Computed values

substitutional N at the O site in low-density amorphous InGaZnO₄ (ρ = 5.24 g/cm³), at an O site originally bonded to Zn at 1.99 Å, Zn at 2.00 Å, In at 2.05 Å, In at 2.16 Å; hybrid DFT (HSE06) (remark: a learned potential made the glass; not checked against measurements, and a related check on crystals missed; the RPA puts such levels lower in energy; one site in one model); (+/-) CTL below the CBM 0.92 eV
N dopant at the O site of amorphous Ga-Zn-O with cation ratio Ga:Zn = 5:1, at an O site originally bonded to Ga at 1.79 Å, Ga at 1.88 Å, Ga at 1.91 Å; DD-PBE0 (remark: a learned potential made the glass; not checked against measurements, and a related check on crystals missed; one site in one model); (+/-) CTL below the CBM 2.45 eV; (+/-) CTL above the VBM 2.18 eV
interstitial O₂ in a-In₂O₃, at a site beside a void where it rests at charge 0 as a triplet O2 molecule, with O bonded to In at 2.50 Å, and O bonded to no metal; DFT (r2SCAN) (remark: a learned potential made the glass; not checked against measurements, and a related check on crystals missed; one site in one model; in a larger cell the conduction band may take its electrons; includes a lasting rearrangement of the glass); (0/2-) CTL below the CBM 0.52 eV; (-/2-) CTL below the CBM -0.01 eV
+2 charged peroxide defect (self-trapped holes) in amorphous indium gallium zinc oxide (In:Ga:Zn = 1:4:1), on atoms within a few Å of an O site at the top of the valence band, originally bonded to Ga at 1.83 Å, Ga at 1.84 Å, Zn at 1.96 Å; DFT (r2SCAN) (remark: a learned potential made the glass; not checked against measurements, and a related check on crystals missed; one site in one model); (2+/0) CTL below the CBM 1.69 eV; (2+/0) CTL above the VBM 0.10 eV